DFT results

formula & system & theory & remark & ideal coercive field from the steepest point of the switching energy profile, forward [MV/cm] & intrinsic coercive field for backward switching, from the steepest slope of the energy path [MV/cm] \\
\hline
magnesium- and hafnium-codoped wurtzite AlN, with 16.7% and 16.7% of cation sites occupied, respectively & Al$_{32}$Mg$_8$Hf$_8$N$_{48}$ SQS (one configuration), (0001) film strained biaxially by +2%, homogeneous +P to -P or reverse switching through the layered hexagonal structure & DFT (LDA) & the same calculation in r2SCAN+rVV10 missed its lab check; real films switch at far lower fields & 12.7 & 12.1 \\